cubic VPt₂Al in Fm3̄m, no. 225; DFT-PBEsol (remark: without LO-TO splitting); highest optical phonon frequency at Γ 271 1/cm
tetragonal TiAu₃ in P4/mmm, no. 123; DFT-PBEsol; frequency of the lowest Γ-point optical mode (negative values denote imaginary frequencies) 69.46 1/cm
tetragonal Zr₂VC₃ in I4/mmm, no. 139; DFT-PBEsol (remark: without LO-TO splitting); highest optical phonon frequency at Γ 749 1/cm
rhombohedral CsCu₂BiCl₆ in R3̄, no. 148; MVS; calculated minimum direct band gap 2.624 eV
tetragonal ordered AlP₀.₄Sb₀.₆ in I4̄m2, no. 119; PET-MAD-S 1.6 (machine-learned potential); enthalpy of formation -0.38 eV/atom
TiSnTe4 in I-4; DFT-r2SCAN; frequency of the lowest Γ-point optical mode (negative values denote imaginary frequencies) 36.02 1/cm; lattice thermal conductivity (κ_xx + κ_yy + κ_zz)/3 at 300 K 0.507 W/(m·K); κ_L along the c axis at 300 K 0.595 W/(m·K); Tr(κ_L)/3 at 300 K with zero isotopic mass variance 0.509 W/(m·K)
monoclinic MoAu₂ in C2/c, no. 15; MACE-MPA-0 (machine-learned potential); enthalpy of formation 0.32 eV/atom
tetragonal BeLi₂Br₄ in I4̄2m, no. 121; DFT-HSE06; average volume per atom 26.7 Å^3/atom